First-principles data

With DFT-PBEsol, we obtain for the neutral tin vacancy (site 6 of 6) in ordered Sn0.6Ge0.4 [C2, no. 5] (cell size N_atoms = 30) an average DOS within approximately ±0.4 eV of the Fermi level of 0.294 states/eV per atom.